Simulation summary

2D Ga2O3 monolayer of the α-In2Se3 structure type, in a form with sixfold metals and the middle anion off-centre, on the polar form's lattice by DFT-r2SCAN (remark: not checked against measurements) => total energy minus that of the polar structure 111.68 meV per 5-atom cell
monolayer of GaInSe3 adopting the α-In2Se3 structure, layer sequence Se–In–Se–Ga–Se from top to bottom, reversed form, fourfold metal above, in the cell of the polar form with fourfold metal below by DFT (LDA) (remark: not checked against measurements) => total energy minus that of the polar structure 357.70 meV per 5-atom cell, electrostatic potential difference (top vacuum minus bottom vacuum) 1.087 V